DFT results

| Compound | System | Functional | Remark | ⁶⁷Zn quadrupolar coupling constant C_Q [MHz] | EFG asymmetry parameter η |
|---|---|---|---|---|---|
| a-InZnO (In:Zn = 1:5) | Zn atom (with a share of the trapped electrons; neighbours O at 2.00, 2.04 and 2.07 Å; nearest metal Zn at 2.82 Å; 1.68 Å from the defect) at an O vacancy (charge 0; the missing O was bonded to 4 Zn; nearest metals Zn at 1.7 Å, Zn at 1.8 Å, Zn at 1.9 Å, Zn at 2.1 Å and Zn at 3.2 Å) | r2SCAN | such values missed their lab check; a learned potential made the glass; it may ionize in a larger cell; the sign means little, as η is near 1 | 18.3 | 0.94 |